DFT results

amorphous 82SiO2–18BaO (mol%) / r2SCAN (remark: a learned potential made the glass) / zero-frequency dielectric constant: 5.70